Calculated properties

Calculations on Co substituting for Si (site 1 of 8) in Ge2Si4C (Cm) (1 in 16) with DFT (r2SCAN) yield an electronic DOS in a window of about ±0.4 eV centered on the Fermi energy of 0.128 states/eV per atom. Calculations on In<sub>Cr</sub> in Sr<sub>3</sub>CrN<sub>3</sub> (strontium chromium nitride) (P6<sub>3</sub>/m) (1/4 substitution) with PW91 yield an electronic DOS in a window of about ±0.4 eV centered on the Fermi energy of 0.225 states/eV per atom, a M<sub>tot</sub> per cell of 0.001 μB and a largest atomic spin magnetic moment of 0.000 μB. With DFT (PBEsol), we obtain for S<sub>N</sub> in Ga<sub>2</sub>NAs (R3m) (1/7 substitution) an electronic DOS in a window of about ±0.4 eV centered on the Fermi energy of 0.138 states/eV per atom. Calculations on neutral V<sub>Mo</sub> in intermetallic MoRu<sub>7</sub> (Cmm2) (32 atoms per supercell) with DFT (r2SCAN) yield an electronic DOS in a window of about ±0.4 eV centered on the Fermi energy of 0.853 states/eV per atom. Calculations on PtAuSn<sub>3</sub>Ge<sub>5</sub> (platinum gold tin germanide) (P1) with SCAN yield an electronic DOS in a window of about ±0.4 eV centered on the Fermi energy of 0.347 states/eV per atom. Calculations on Ta3Hf2C5 (I4/mmm) with DFT (r2SCAN) yield an electronic DOS in a window of about ±0.4 eV centered on the Fermi energy of 0.260 states/eV per atom. Calculations on Ta<sub>Nb</sub> in NbMoS<sub>4</sub> (niobium molybdenum sulfide) (Cm) (16.7% Ta doping) with DFT-LDA (remark: doubtful) yield an electronic DOS in a window of about ±0.4 eV centered on the Fermi energy of 0.436 states/eV per atom. Calculations on TaMoSe<sub>4</sub> (tantalum molybdenum selenide) (P-6m2) ((0001) biaxial strain, ε<sub>∥</sub> = -0.75%) with DFT-LDA yield an electronic DOS in a window of about ±0.4 eV centered on the Fermi energy of 0.376 states/eV per atom. Calculations on TiSi (titanium silicide) (Cmmm) with DFT (r2SCAN) yield an electronic DOS in a window of about ±0.4 eV centered on the Fermi energy of 0.558 states/eV per atom. With DFT (PBE), we obtain for neutral V<sub>N</sub> in TiN (titanium nitride) (32 atoms per supercell) an electronic DOS in a window of about ±0.4 eV centered on the Fermi energy of 0.434 states/eV per atom. With DFT (r2SCAN), we obtain for neutral V<sub>C</sub> (site 4 of 4) in ordered HfTa<sub>0.5</sub>Nb<sub>0.5</sub>C<sub>2</sub> (C2/m) (32 atoms per supercell) an electronic DOS in a window of about ±0.4 eV centered on the Fermi energy of 0.276 states/eV per atom. Calculations on Zn<sub>Au</sub> (next to 4 Au, 4 Mo and 4 Pt) in intermetallic Mo<sub>2</sub>Pt<sub>3</sub>Au<sub>3</sub> (P4mm) (8.33% Zn doping) with DFT-LDA yield an electronic DOS in a window of about ±0.4 eV centered on the Fermi energy of 1.494 states/eV per atom. Calculations on Nb substituting for Ta in AlB2-type TaB2 (P6/mmm) (12.5% Nb) with DFT (PBE) yield an electronic DOS in a window of about ±0.4 eV centered on the Fermi energy of 0.320 states/eV per atom. With DFT-LDA, we obtain for ordered Si<sub>2.5</sub>Ge<sub>0.5</sub>C (P-42m) an electronic DOS in a window of about ±0.4 eV centered on the Fermi energy of 0.147 states/eV per atom. Calculations on Cu<sub>Pd</sub> in PdSe<sub>2</sub> (palladium selenide) (Pa-3) (25% Cu doping) with DFT-LDA yield an electronic DOS in a window of about ±0.4 eV centered on the Fermi energy of 0.566 states/eV per atom. With GFN1-xTB (tight binding), we obtain for P substituting for Se (site 1 of 4) in NbW2MoSe8 (Pmm2) (1 in 16) an electronic DOS in a window of about ±0.4 eV centered on the Fermi energy of 0.503 states/eV per atom.